Calculated properties

| Compound | Space group | Case | Functional | Result |
|---|---|---|---|---|
| chalcopyrite AgAlS2 | I-42d | temperature: 300 | PET-MAD, anharmonic (SCPH), on a structure that the potential relaxed and DFT didn't | MLIP-based SCPH anharmonicity σ at T = 300 K excluding zero-point fluctuations 0.25 |
| AlSbO3 | Pcca | - | HSE06 | V/N 12.8 Å³ per atom |
| CdY4S2 | Cmcm | - | r²SCAN, with independent particles | Im(ñ) of the film at 365 nm 1.55; optical constant n of the film at a wavelength of 365 nm 1.88 |
| La2Be2GeO7 | P-421m | - | r²SCAN | lattice thermal conductivity along the most conductive direction at 300 K (BTE, r2SCAN) 7.06 W m⁻¹ K⁻¹ |
| Mg2Cd3TeS4 | I-4m2 | - | Boltzmann equation in r²SCAN | proportion of κ_L due to wave-like phonon tunnelling at 300 K (Boltzmann equation, r2SCAN) 2.20 %; ratio of largest to smallest principal lattice thermal conductivity at 300 K from the phonon Boltzmann equation at the r²SCAN level 2.55; worst-direction phonon thermal conductivity k_ph at 300 K (Boltzmann transport, r2SCAN) 2.24 W m⁻¹ K⁻¹; mean relative phonon linewidth at 300 K (BTE, r2SCAN) 1.76 %; isotropic average of the lattice thermal conductivity tensor at 300 K (Boltzmann transport, r2SCAN meta-GGA) 4.54 W m⁻¹ K⁻¹ |
| Au3CaSi | P4/nmm | - | r²SCAN, from the optical spectrum | free-carrier plasma energy 5.53 eV |
| ZrHf3N | Cm | - | r²SCAN, with independent particles | Im(ñ) of the film at 365 nm 2.58; optical constant n of the film at a wavelength of 365 nm 2.05 |
| Mg2HgSeS2 | Cmc21 | - | r²SCAN+rVV10 | bulk modulus K 57 GPa |
| Al7MgSr2 | P-4m2 | - | r²SCAN | V/N 22.8 Å³ per atom |
| Ti2Si2O7 | C2/m | - | HSE06, on the structure from r²SCAN | high-frequency dielectric constant 3.40 |
| hexagonal Laves phase Be2V | - | - | r²SCAN | elastic shear modulus 135 GPa; Young's modulus 314 GPa |
| GaAg2BSe4 | I-4 | - | HSE06 | calculated smallest direct band-gap energy E_g,dir 1.94 eV; crystallographic density D_x 5.76 g/cm³; E_hull (compound itself excluded from the hull) 25 meV atom⁻¹ |
| 1T-tin diselenide | - | temperature: 600, carriers: holes, doping: 19 | phonons at Γ and the response to a field (r²SCAN+rVV10) | AMSET input static dielectric constant ε_0 16.6; effective polar optical phonon energy ħω_po 27 meV |
| CdSbS2Cl | Pnma | - | HSE06+D3 | net magnetic moment μ 0.00 μB per atom |
| monoclinic Gd2O3 | C2/m | (40-1) surface | r²SCAN | γ_surf 1.09 J/m² |
| Cr5Mo11 | Pm | - | r²SCAN | photon-energy span of the hyperbolic band 0.00 eV; chroma √(a*² + b*²) 3; L* 82; a* 2; b* value 2; lowest of the three principal plasma energies 3.90 eV |